At the PBEsol on r²SCAN geometries level, copper at the molybdenum position in MoP (P-6m2) (remark: not checked against measurements) shows a Cu impurity formation energy, referenced to bulk Cu and bulk Mo of 2.46 eV.
According to LAK on r²SCAN geometries, an O atom (bonded to 1 In and 2 Ga; 2.80 Å from the defect) at an O vacancy (charge +2; the missing O was bonded to 1 In, 2 Ga and 1 Zn; nearest metals Ga at 2.3 Å, In at 2.4 Å, Ga at 2.5 Å, Ga at 2.8 Å and Zn at 2.9 Å) in non-crystalline InGaZnO4 (remark: such values missed their lab check; a learned potential made the glass) has a ¹⁷O quadrupole coupling constant (C_Q) of 5.42 MHz.
According to HSE06-D3(BJ)//r²SCAN+rVV10, the reaction Ga* + 3 F* + NH3(g) → Ga vacancy + GaF3(NH3)(g) at a top Ga atom (originally bonded to 3 F and 2 O) on fluorinated β-Ga2O3 (010) surface with an F coverage of 11.6 nm⁻² (surface unit cell of 1.37 nm²) (remark: not checked against measurements; the surface is metastable, as it has a lower form) has a net reaction energy per atom removed of 2.70 eV.
According to r²SCAN ΔSCF on r²SCAN+rVV10 geometries, a C atom (bonded to 3 H and Al, and to Ru of the surface; C-Al 2.01 Å, C-surface Ru 2.54 Å; one of 2 alike) of intact adsorbed AlMe3 on bare (0001)-oriented ruthenium surface (adsorbate coverage of 0.99 per nm²) (remark: its lab check passed, but had no case like this; at best metastable, as a reacted form is lower) has a C 1s core-electron binding energy (CEBE) from EF on a scale anchored to one measured line of 283.45 eV.
According to DFT (r2SCAN), Ni13Ga9 (C2/m) (r2SCAN structure, axes b < c < a) has a Fermi velocity averaged over the Fermi surface of 3.35 ×10⁵ m/s.
At the ωB97M-V//ωB97X-D3(BJ) level, the gas-phase dissociative electron attachment e⁻ + AlMe2(iPr) → AlMe(iPr)⁻ + CH3 (remark: not checked against measurements) shows a thermochemical onset at 0 K of 2.60 eV.
At the DFT (r2SCAN) level, an isolated [110] nanowire with a diameter of 0.98 nm, made of AlRu (Pm-3m) (24 atoms/cell, cell formula Al12Ru12, 300 K, I ∥ wire axis, site-projected within atomic spheres) (remark: magnetic here, unlike the bulk, perhaps spuriously) shows a fraction of the ballistic conductance carried by undercoordinated atoms of 91.0 %.
At the ωB97M-V//ωB97X-D3(BJ) level, loss of NH2 from gas-phase GeCl2(NH2)⁺ to form GeCl2⁺ (remark: not checked against measurements) shows an energy change on dissociation at 0 K of 4.03 eV.
At the harmonic transition-state theory on rev-vdW-DF2 level, CH3CNCH3(ads) → CH3NCCH2(ads) + H(ads) on Si-terminated IrSi(011) (axes b < a < c) (remark: this method missed its lab check on barriers) shows a log10(kf/s⁻¹) at 200 °C of 1.9, a log10(kf/s⁻¹) at 300 °C of 3.7, a log10(kf/s⁻¹) at 400 °C of 5.0 and a log10 of the backward rate constant in site⁻¹ s⁻¹ at 300 °C and unit coverages of 6.4.
At the optB88-vdW//PBE0-D3(BJ) level, the gas-phase reaction Al(CH3CH2CH2CH2)(CH3)2 → Al(CH3CH2CH2CH2)(CH3) + CH3 (remark: not checked against measurements) shows a molar reaction enthalpy at 298 K of 326.7 kJ/mol.
At the harmonic transition-state theory on RPBE//rev-vdW-DF2 level, the reaction Rh(CH2CHCH2)(CO)* → Rh(CO)* + CH2CHCH2* on Si-terminated MnP-type RhSi(011) (axes b < a < c) (remark: only an estimate, as no saddle converged) shows a log10(kf/s⁻¹) at 200 °C of 8.9, a log10(kf/s⁻¹) at 300 °C of 9.6, a log10(kf/s⁻¹) at 400 °C of 10.1 and a log10 of the backward rate constant in site⁻¹ s⁻¹ at 300 °C and unit coverages of 11.2.
According to r²SCAN-D4//ωB97X-D3(BJ), gaseous MoCpCl (name: chloro(cyclopentadienyl)molybdenum) (remark: not checked against measurements) has an ionization energy without geometry relaxation of 6.65 eV, an adiabatic ionisation potential (AIP) of 6.48 eV, an EA (vertical) of 0.69 eV, an adiabatic EA of 0.75 eV and a first VDE of the corresponding monoanion of 0.73 eV.